Computed values

According to r²SCAN, tetragonal Fe2TaTe4 (I-42m) has a maximum atomic magnetic moment μ_max of 3.07 Bohr magnetons, a saturation magnetization of 0.00 T, a spin polarization ratio at the Fermi energy (absolute value) of 0.0 % and an E(lowest non-FM order) − E(FM) of -111.8 meV per magnetic atom.

At the GGA-PBE level, cubic Ni7Ga (Fm-3m) shows a maximum atomic magnetic moment μ_max of 0.62 Bohr magnetons, a saturation magnetization of 0.42 T, a spin polarization ratio at the Fermi energy (absolute value) of 67 % and an E(lowest non-FM order) − E(FM) of 15 meV per magnetic atom.

According to r²SCAN, tetragonal HfTiBi (I4/mmm) has a maximum atomic magnetic moment μ_max of 0.80 Bohr magnetons, a saturation magnetization of 0.00 T, a spin polarization ratio at the Fermi energy (absolute value) of 0.0 % and an E(lowest non-FM order) − E(FM) of -16 meV per magnetic atom.

At the r²SCAN level, tetragonal Ba2GdNbO6 (I4/m) (remark: the magnetic order is undecided) shows a maximum atomic magnetic moment μ_max of 6.84 Bohr magnetons, a saturation magnetization of 0.53 T and an E(lowest non-FM order) − E(FM) of 0.0 meV per magnetic atom.